- wurtzite AlN (P63mc), Zn on Al's site, net spin 1 μB at charge 0 and 0 μB at charge -1: DD-r2SCAN (remark: from an extrapolated curve; such barriers missed their lab check, and real ones can be far lower) classical hole capture barrier at charge -1 from the configuration coordinate diagram 0.26 eV
- bare (111) face of copper, reaction CoCp2 → C10H9Co* + H* (by C-H scission; CoCp2 = bis(cyclopentadienyl)cobalt), cell footprint 0.88 nm², gas pressure set to 10 Pa: transition-state theory on r2SCAN+rVV10 (remark: this method missed its lab check on sticking probabilities; assumes that the H is carried off) log10 of net reaction events per site per second at 150 °C, disregarding competing reactions 0.8, log10 of net reaction events per site per second at 250 °C, disregarding competing reactions 0.5, log10 of net reaction events per site per second at 350 °C, disregarding competing reactions 0.2, log10 of net reaction events per site per second at 450 °C, disregarding competing reactions 0.1